Calculated properties

The reaction [C2H5S]* + Mo(CO)6 → [C2H5S]Mo(CO)5* + CO at a full inhibitor layer of diethyl sulfide (bound by Et2S → C2H5S* + C2H5*; 2.2 per nm²), less one molecule per cell, on bare TiN(100) (1.78 nm² cell) was studied in r2SCAN+rVV10 (remark: not checked against measurements; an unconfirmed saddle), where its transition-state energy (relative to the separated reactants) equals 0.03 eV and its activation barrier (from the adsorbed state) equals 1.26 eV.
Within rev-vdW-DF2//r2SCAN+rVV10, the reaction [C4H7O]* + HfCp2Me2 → Me* + [C4H7O]Hf(C5H5)2Me* (HfCp2Me2 = bis(cyclopentadienyl)dimethylhafnium) at a full inhibitor layer of butanal (bound by butanal → C4H7O* + ½ H2; 3.8 per nm²) on bare Ru(0001) (1.57 nm² cell) (remark: not checked against measurements) is found to have a transition-state energy (relative to the separated reactants) of 0.42 eV, an activation barrier (from the adsorbed state) of 1.04 eV and a reaction energy (from the separated reactants to the adsorbed products) of -0.68 eV.
The reaction Hf(MeCp)2Me2 → C14H19Hf* + H* (by C-H scission; Hf(MeCp)2Me2 = dimethylbis(methylcyclopentadienyl)hafnium) at a full inhibitor layer of aniline (bound by aniline → C6H6N* + ½ H2; 2.7 per nm²), less one molecule per cell, on bare W(110) (1.48 nm² cell) was studied in r2SCAN+rVV10, where its reacting C-H distance at the transition state equals 1.46 Å, its reacting H-W distance at the transition state equals 1.86 Å and its reacting C-W distance at the transition state equals 2.30 Å.
Tris(acetylacetonato)ruthenium adsorbed on pristine Cu(111) (at a gas pressure of 10 Pa, in a 1.48 nm² simulation cell) was studied in transition-state theory on rev-vdW-DF2//r2SCAN+rVV10 (remark: this method missed its lab check on desorption; a lower, reacted state exists), where its log10 of the equilibrium fractional coverage by the intact molecule, ignoring reactions (250 °C) equals -12.1.
Within transition-state theory on ωB97M-V//r2SCAN+rVV10, the reaction O-H* + HfCp(NMe2)3 → O-Hf(C5H5)(NMe2)2* + HNMe2 (HfCp(NMe2)3 = (cyclopentadienyl)tris(dimethylamido)hafnium) at a full inhibitor layer of 1,2,4-triazole (bound by triazole + OH* → C2H2N3* + H2O; 4.2 per nm²) on amorphous HfO2 with 6.7 OH/nm² (at a gas pressure of 10 Pa, in a 1.19 nm² simulation cell) (remark: not checked against measurements; a surface atom is drawn up, over an unknown barrier; from a constrained structure, not a true saddle; one patch of a glass that a learned potential made; with estimated vibrations) is found to have a log10 of the net rate per site in s⁻¹, ignoring competing reactions (150 °C) of -25.3, a log10 of the net rate per site in s⁻¹, ignoring competing reactions (250 °C) of -21.9 and a log10 of the net rate per site in s⁻¹, ignoring competing reactions (350 °C) of -19.5.
The reaction Ru(CO)3(chd·H)* + H2 → RuH(CO)3* + chd·H2 on amorphous TiO2 with 4.1 OH per nm², carrying the product of O-H* + Ru(chd)(CO)3 → O-Ru(CO)3(chd·H)* (at a gas pressure of 10 Pa, in a 1.46 nm² simulation cell) was studied in transition-state theory on r2SCAN+rVV10 (remark: not checked against measurements; one patch of a glass that a learned potential made), where its log10 of the net rate per site in s⁻¹, ignoring competing reactions (150 °C) equals -8.5, its log10 of the net rate per site in s⁻¹, ignoring competing reactions (250 °C) equals -6.2, its log10 of the net rate per site in s⁻¹, ignoring competing reactions (350 °C) equals -4.7 and its log10 of the net rate per site in s⁻¹, ignoring competing reactions (450 °C) equals -3.6.
Within transition-state theory on rev-vdW-DF2//r2SCAN+rVV10, the reaction O-[C3H9Si]* + GaMe3 → O-GaMe2* + [C3H9Si]Me (GaMe3 = trimethylgallium) at a full inhibitor layer of (dimethylamino)trimethylsilane (bound by SiMe3(NMe2) + H* → SiC3H9* + C2H7N; 2.8 per nm²), less one molecule per cell, on amorphous SiO2 with 4.1 OH per nm² (1.45 nm² cell, gas at 10 Pa) (remark: not checked against measurements; one patch of a glass that a learned potential made; the slab has a lower form; with estimated vibrations) is found to have a log10 of the rate constant of the reaction from the adsorbed state in s⁻¹ (250 °C) of -8.5.
The reaction MoO2Cl2 → MoO2Cl* + Cl* on Ge(100)-(2×1), with one H on each dimer atom (1.28 nm² cell) was studied in rev-vdW-DF2//r2SCAN+rVV10 (remark: r2SCAN+rVV10 missed its lab check on barriers; a lower path may exist), where its activation barrier (from the adsorbed state) equals 1.54 eV and its transition-state energy (relative to the separated reactants) equals 1.16 eV.
Within transition-state theory on HSE06-D3(BJ)//r2SCAN+rVV10, MoO2Cl2 adsorbed on a full inhibitor layer of butylphosphonic acid (bound by BuPO3H2 + OH* → PC4H10O3* + H2O; 1.4 per nm²) on amorphous WO3 with 4.1 OH/nm² (model of the native oxide on W) (supercell area of 1.46 nm²) (remark: not checked against measurements; one patch of a glass that a learned potential made; with estimated vibrations) is found to have a Arrhenius activation energy of molecular desorption (400 °C) of 0.70 eV, a log10 of the rate constant of molecular desorption in s⁻¹ (250 °C) of 11.2 and a log10 of the rate constant of molecular desorption in s⁻¹ (400 °C) of 12.8.
Within transition-state theory on ωB97M-V//r2SCAN+rVV10, the reaction N-H* + Ru(EtCp)2 → N-Ru(EtCp)* + EtCpH (Ru(EtCp)2 = bis(ethylcyclopentadienyl)ruthenium) at a full inhibitor layer of (3-aminopropyl)triethoxysilane (bound by APTES → SiC9H22NO3* + H*; 1.7 per nm²), less one molecule per cell, on amorphous Si3N4, surface groups: 4.3 NH2/nm² + 4.3 NH/nm² (at a gas pressure of 10 Pa, in a 1.16 nm² simulation cell) (remark: not checked against measurements; its edge-sharing tetrahedra may be unusually reactive; one patch of a glass that a learned potential made; the separated products may be too high; the slab has a lower form; with estimated vibrations) is found to have a Arrhenius activation energy of desorption of the gaseous product (250 °C) of 0.83 eV and a log10 of the rate constant of desorption of the gaseous product in s⁻¹ (250 °C) of 10.4.